Calculated properties

## θ-Al2O3 [C2/m], oxygen vacancy complexed with hydrogen at an interstitial site, charge 0, spin 1/2, on the O site with 3 Al at a mean 1.79 Å, about Cs symmetry, nucleus: Al with 6 O at 1.85 to 2.00 Å, 3.25 Å from the atom with the most spin, mean of 2 alike
PBEsol on HSE06 geometries results
remark: this charge is never the stable one
aluminum-27 nuclear quadrupole coupling eQV_zz/h: 2.81 MHz
integrated spin magnetization in the atom's Voronoi volume: 0.005 electrons